At the ωB97M-V/SMD//B3LYP-D4 with no outer waters level, aqueous [Ni(C7H5N2)(H2O)5]⁺ (octahedral, triplet, ligand bound by 1 ring N; ligand, in any protonation state: benzimidazole) shows a net atomic charge of nickel from intrinsic atomic orbitals of 1.38 e, an intrinsic atomic orbital charge on the benzimidazole ligand of -0.82 e, a mean net charge per inner-sphere water molecule in the intrinsic atomic orbital basis of 0.09 e, a highest IAO charge on any H atom of 0.432 e and a spin population on Ni of 1.77.

At the ωB97M-V/SMD//B3LYP-D4 with no outer waters level, [Ni(C6H5O7)(H2O)3]− in water (octahedral, triplet, ligand bound by 1 alcohol OH and 2 carboxyl O, protonated at coordinated alcohol O; ligand, in any protonation state: citrate) shows a net atomic charge of nickel from intrinsic atomic orbitals of 1.38 e, an intrinsic atomic orbital charge on the citrate ligand of -2.64 e, a mean net charge per inner-sphere water molecule in the intrinsic atomic orbital basis of 0.09 e, a highest IAO charge on any H atom of 0.433 e and a spin population on Ni of 1.76.

At the ωB97M-V/SMD//B3LYP-D4 with no outer waters level, [Ni(C2H7NO)2(H2O)2]²⁺(aq) (octahedral, triplet, ligand bound by 2 alcohol OH and 2 amine N, protonated at coordinated alcohol O ×2; ligand, in any protonation state: ethanolamine) shows a net atomic charge of nickel from intrinsic atomic orbitals of 1.34 e, a mean intrinsic atomic orbital charge per ethanolamine ligand of 0.24 e, a mean net charge per inner-sphere water molecule in the intrinsic atomic orbital basis of 0.09 e, a highest IAO charge on any H atom of 0.433 e and a spin population on Ni of 1.74.

According to ωB97M-V/SMD//B3LYP-D4 with no outer waters, [Ni(NH3)3(H2O)3]²⁺(aq) (octahedrally coordinated, triplet spin state) has a net atomic charge of nickel from intrinsic atomic orbitals of 1.35 e, an average ammine ligand charge (IAO) of 0.14 e, a mean net charge per inner-sphere water molecule in the intrinsic atomic orbital basis of 0.08 e, a highest IAO charge on any H atom of 0.429 e and a spin population on Ni of 1.74.

At the ωB97M-V/SMD//B3LYP-D4 with no outer waters level, aqueous-phase [Ni(HPO4)(H2O)5] (octahedral, triplet, ligand bound by 1 phosphoryl O, protonated at phosphoryl O; ligand, in any protonation state: phosphate) shows a net atomic charge of nickel from intrinsic atomic orbitals of 1.39 e, a total IAO charge on coordinated HPO4 of -1.65 e, a mean net charge per inner-sphere water molecule in the intrinsic atomic orbital basis of 0.05 e, a highest IAO charge on any H atom of 0.434 e and a spin population on Ni of 1.78.

At the ωB97M-V/SMD//B3LYP-D4 with no outer waters level, [Ni(C2H4N4)(H2O)5]²⁺(aq) (octahedral, triplet, ligand bound by 1 ring N, protonated at ring N; ligand, in any protonation state: 3-amino-1,2,4-triazole) shows a net atomic charge of nickel from intrinsic atomic orbitals of 1.39 e, an intrinsic atomic orbital charge on the 3-amino-1,2,4-triazole ligand of 0.12 e, a mean net charge per inner-sphere water molecule in the intrinsic atomic orbital basis of 0.10 e, a highest IAO charge on any H atom of 0.436 e and a spin population on Ni of 1.77.

According to ωB97M-V/SMD//B3LYP-D4 with no outer waters, aqueous [Ni(C2O4)2(H2O)2]²⁻ (octahedral, triplet, ligand bound by 4 carboxyl O; ligand, in any protonation state: oxalate) has a net atomic charge of nickel from intrinsic atomic orbitals of 1.37 e, a mean intrinsic atomic orbital charge per oxalate ligand of -1.76 e, a mean net charge per inner-sphere water molecule in the intrinsic atomic orbital basis of 0.08 e, a highest IAO charge on any H atom of 0.429 e and a spin population on Ni of 1.76.